Computed values

| Formula | Symmetry | System | Theory | Average volume per atom [Å³ per atom] |
|---|---|---|---|---|
| CuAu-ordered AlGaAs2 | P-4m2 | -1.5% biaxial strain in the (110) plane | GFN1-xTB (tight binding) | 22 |